## a-InGaZnO (In:Ga:Zn = 3:1:2), In atom (bonded to 6 O; 3.38 Å from the defect) at interstitial H (charge +1; as a hydroxyl; nearest metals In at 2.6 Å, In at 2.7 Å, In at 2.8 Å, Ga at 2.8 Å and In at 2.9 Å)
LAK on r2SCAN geometries results
remark: such values missed their lab check, which had only other elements; a learned potential made the glass
¹¹⁵In quadrupolar coupling constant C_Q: -258 MHz

## reduced-density amorphous InGaZnO4 (ρ = 4.75 g cm⁻³), In atom (bonded to 5 O; 2.95 Å from the defect) at interstitial H (charge +1; as a hydroxyl; nearest metals Ga at 2.4 Å, In at 2.7 Å, Zn at 2.9 Å, In at 2.9 Å and Zn at 3.2 Å)
r2SCAN results
remark: such values missed their lab check, which had only other elements; a learned potential made the glass
¹¹⁵In quadrupolar coupling constant C_Q: 192 MHz
electric field gradient asymmetry parameter: 0.55

## a-InGaZnO (In:Ga:Zn = 4:1:1), In atom (bonded to 5 O at 2.04 to 2.33 Å), non-defective cell, melt-quench realization 2
HSE06 on r2SCAN geometries results
remark: such values missed their lab check, which had only other elements; a learned potential made the glass
¹¹⁵In quadrupolar coupling constant C_Q: 113 MHz

## a-InGaZnO (In:Ga:Zn = 4:2:3), In atom (bonded to 5 O; 3.12 Å from the defect) at interstitial H (charge +1; as a hydroxyl; nearest metals Zn at 2.3 Å, In at 2.4 Å, Ga at 2.5 Å, Zn at 2.7 Å and In at 3.0 Å)
r2SCAN results
remark: such values missed their lab check, which had only other elements; a learned potential made the glass; includes a lasting rearrangement of the glass
¹¹⁵In quadrupolar coupling constant C_Q: 132 MHz
electric field gradient asymmetry parameter: 0.63

## a-InGaZnO (In:Ga:Zn = 2:1:1), In atom (bonded to 5 O; 3.17 Å from the defect) at interstitial H (charge +1; as a hydroxyl; nearest metals Ga at 2.3 Å, Zn at 2.5 Å, In at 2.7 Å, Ga at 2.7 Å and Zn at 2.8 Å)
LAK on r2SCAN geometries results
remark: such values missed their lab check, which had only other elements; a learned potential made the glass
¹¹⁵In quadrupolar coupling constant C_Q: 153 MHz

## a-InGaZnO (In:Ga:Zn = 1:1:2), In atom (bonded to 5 O; 3.77 Å from the defect) at an O vacancy holding one H (charge -1; as H on metal; the missing O was bonded to 3 In and 1 Zn; nearest metals Zn at 1.9 Å, In at 2.2 Å, In at 2.6 Å, In at 3.1 Å and Zn at 3.7 Å)
LAK on r2SCAN geometries results
remark: such values missed their lab check, which had only other elements; a learned potential made the glass; metals trap two of the electrons, and in HSE06 such forms are almost never as stable as charge +1; includes a lasting rearrangement of the glass
¹¹⁵In quadrupolar coupling constant C_Q: 255 MHz

## a-InGaZnO (In:Ga:Zn = 5:1:3), In atom (bonded to 6 O at 2.09 to 2.23 Å), non-defective cell, melt-quench realization 3
r2SCAN with semicore states results
remark: such values missed their lab check, which had only other elements; a learned potential made the glass
¹¹⁵In quadrupolar coupling constant C_Q: 160 MHz

## a-InGaZnO (In:Ga:Zn = 1:4:1), In atom (bonded to 5 O; to 6 O without the defect; 2.88 Å from the defect) at interstitial H (charge -1; as H on metal; nearest metals In at 1.9 Å, In at 2.0 Å, Zn at 2.8 Å, In at 2.9 Å and Ga at 3.2 Å)
r2SCAN results
remark: such values missed their lab check, which had only other elements; a learned potential made the glass; usually not the lowest form at this charge
¹¹⁵In quadrupolar coupling constant C_Q: -191 MHz
electric field gradient asymmetry parameter: 0.38

## a-InGaZnO (In:Ga:Zn = 2:1:2), In atom (bonded to 5 O; 3.92 Å from the defect) at an O vacancy holding one H (charge +1; as H on metal; the missing O was bonded to 3 In; nearest metals In at 2.1 Å, In at 2.1 Å, In at 2.6 Å, In at 3.3 Å and Zn at 3.5 Å)
LAK on r2SCAN geometries results
remark: such values missed their lab check, which had only other elements; a learned potential made the glass
¹¹⁵In quadrupolar coupling constant C_Q: -264 MHz

## a-In-Zn-O (cation ratio In:Zn = 2:1), In atom (bonded to 5 O; to 6 O without the defect; 2.91 Å from the defect) at interstitial H (charge +1; as a hydroxyl; nearest metals Zn at 2.4 Å, In at 2.7 Å, In at 2.7 Å, Zn at 2.8 Å and In at 2.9 Å)
HSE06 on r2SCAN geometries results
remark: such values missed their lab check, which had only other elements; a learned potential made the glass; includes a lasting rearrangement of the glass
¹¹⁵In quadrupolar coupling constant C_Q: 292 MHz

## a-In-Ga-O (cation ratio In:Ga = 3:1), In atom (bonded to 5 O; 3.63 Å from the defect) at an O vacancy holding two H (charge 0; as two H on metals; the missing O was bonded to 3 In; nearest metals In at 1.9 Å, In at 2.1 Å, In at 2.1 Å, In at 3.7 Å and In at 3.7 Å)
HSE06 on r2SCAN geometries results
remark: such values missed their lab check, which had only other elements; a learned potential made the glass
¹¹⁵In quadrupolar coupling constant C_Q: -296 MHz

## a-In-Zn-O (cation ratio In:Zn = 1:1), In atom (bonded to 6 O at 2.17 to 2.28 Å), non-defective cell, melt-quench realization 2
LAK on r2SCAN geometries results
remark: such values missed their lab check, which had only other elements; a learned potential made the glass
¹¹⁵In quadrupolar coupling constant C_Q: -139 MHz

## a-InGaZnO (In:Ga:Zn = 5:1:6), In atom (bonded to 5 O; 3.57 Å from the defect) at an O vacancy (charge +2; the missing O was bonded to 1 In and 3 Zn; nearest metals Zn at 2.0 Å, In at 2.3 Å, Zn at 2.4 Å, Zn at 2.5 Å and In at 3.6 Å)
LAK on r2SCAN geometries results
remark: such values missed their lab check, which had only other elements; a learned potential made the glass
¹¹⁵In quadrupolar coupling constant C_Q: -74 MHz

## a-In-Ga-O (cation ratio In:Ga = 1:1), In atom (bonded to 6 O; to 5 O without the defect; 3.12 Å from the defect) at interstitial H (charge -1; as H on metal; nearest metals Ga at 1.8 Å, In at 2.0 Å, In at 2.7 Å, In at 3.1 Å and In at 3.4 Å)
HSE06 on r2SCAN geometries results
remark: such values missed their lab check, which had only other elements; a learned potential made the glass; usually not the lowest form at this charge; includes a lasting rearrangement of the glass
¹¹⁵In quadrupolar coupling constant C_Q: -243 MHz

## a-InGaZnO (In:Ga:Zn = 10:1:1), In atom (bonded to 5 O; 3.24 Å from the defect) at an O vacancy holding two H (charge +2; as one H on metal and a hydroxyl; the missing O was bonded to 4 In; nearest metals In at 2.1 Å, In at 2.2 Å, In at 2.3 Å, In at 2.3 Å and In at 3.4 Å)
LAK on r2SCAN geometries results
remark: such values missed their lab check, which had only other elements; a learned potential made the glass; the sign means little, as η is near 1
¹¹⁵In quadrupolar coupling constant C_Q: 190 MHz

## a-In-Zn-O (cation ratio In:Zn = 5:1), In atom (bonded to 4 O; 3.01 Å from the defect) at an O vacancy holding one H (charge +1; as H on metal; the missing O was bonded to 3 In and 1 Zn; nearest metals In at 2.0 Å, Zn at 2.5 Å, In at 2.6 Å, In at 2.8 Å and In at 3.0 Å)
r2SCAN results
remark: such values missed their lab check, which had only other elements; a learned potential made the glass
¹¹⁵In quadrupolar coupling constant C_Q: 289 MHz
electric field gradient asymmetry parameter: 0.37